Simulation summary

HSE06 run on Sn3Ge5 in P3m1, neutral Sn vacancy (site 1 of 3), 32-atom cell (remark: doubtful: the moment doesn't fit the electron count, so bands are partly filled on this k-mesh) finished: calculated HOMO-LUMO gap = 0.000 eV, total spin moment per cell = 0.981 Bohr magnetons, highest spin moment of any atom = 0.141 Bohr magnetons
PBE run on 2H-WSe2 in P63/mmc, neutral W interstitial, 24-atom cell (remark: doubtful: the cells may differ in a second way, such as a distortion that only some of them made, so their differences needn't come from the stated change) finished: calculated HOMO-LUMO gap = 0.163 eV
AM05 run on rhombohedral As1 Ga1 In1 P1 in R3m, #160, neutral antisite As on the In sublattice, supercell of 28 atoms finished: calculated HOMO-LUMO gap = 0.084 eV
PBE run on monoclinic Al1 Ga3 In1 Sb5 in Cm, #8, Sb-site Te (next to 1 Ga and 3 In), sublattice concentration 1/15 finished: calculated HOMO-LUMO gap = 0.000 eV
PBEsol run on tetragonal SnTe (tin telluride) in I4/mmm, #139, Sn-site In, (001)-oriented, in-plane biaxial strain of +1%, 1 of 16 sites doped finished: calculated HOMO-LUMO gap = 0.000 eV
HSEsol run on BiF5 in I4/m finished: calculated HOMO-LUMO gap = 3.885 eV
LDA run on trigonal ZrS2 (zirconium disulfide) in P-3m1, #164, -4.5% biaxial strain in the (0001) plane finished: calculated HOMO-LUMO gap = 0.067 eV
r2SCAN run on herzenbergite (tin monosulfide), Sn-site Ga, x_Ga = 12.5% (remark: doubtful: the moment doesn't fit the electron count, so bands are partly filled on this k-mesh) finished: calculated HOMO-LUMO gap = 0.000 eV